{"compound": "orthorhombic lead(II) chloride", "measured": "shear modulus = 10.24 GPa (orthorhombic, 298 K, Hill average of single-crystal constants, Brillouin scattering elastic constants), Poisson's ratio = 0.342 (orthorhombic, single crystal, 298 K, isotropic Hill average from single-crystal elastic constants, Brillouin scattering), longitudinal speed of sound = 2.698 km/s (orthorhombic, 298 K, isotropic Hill average from single-crystal constants, Brillouin scattering elastic constants), transverse speed of sound = 1.323 km/s (orthorhombic, single crystal, 298 K, isotropic Hill average from single-crystal elastic constants, Brillouin scattering)", "method": "PBEsol", "isotropic shear modulus μ (Hill approximation) [GPa]": 10.26, "isotropic Young's modulus in the Voigt–Reuss–Hill (VRH) scheme [GPa]": 27.41, "Poisson's ratio (Hill)": 0.335, "speed of sound (longitudinal, polycrystalline) [km/s]": 2.621, "polycrystalline shear wave velocity [km/s]": 1.305}
{"compound": "Y2SnSe4", "space_group": "C2/m", "method": "vdW-DF3-opt1", "remark": "doubtful: it includes the strain energy of another functional's geometry", "enthalpy of formation [eV atom⁻¹]": -1.47}
{"compound": "Hg5S3Te2", "space_group": "R3m", "method": "PET-OMAD-S (machine-learned potential)", "isotropic shear modulus μ (Hill approximation) [GPa]": 12.72, "isotropic Young's modulus in the Voigt–Reuss–Hill (VRH) scheme [GPa]": 35.04, "C11 [GPa]": 67.25, "C12 [GPa]": 37.06, "C13 [GPa]": 34.32, "C33 [GPa]": 82.36}
{"compound": "ZnGaAsO", "space_group": "Pca2_1", "method": "SevenNet-l3i5 (machine-learned potential)", "remark": "without LO-TO splitting", "highest Γ-point phonon frequency [cm^-1]": 401}